Calculations on the (100) surface of ZnAs (Pbca) (8.6 Å film) with SCAN yield an EA of 4.27 eV.
Calculations on a chlorine dopant on a sulfur site (site 3 of 4) in monoclinic NbW2S4Se2 (Cm, #8) (25% Cl doping) with LDA (remark: doubtful: the average over energy may be far from the value at the Fermi level itself, and can even change the other way) yield a density of electronic states g(E) within roughly 0.4 eV on either side of the Fermi level of 0.030 states/eV per atom.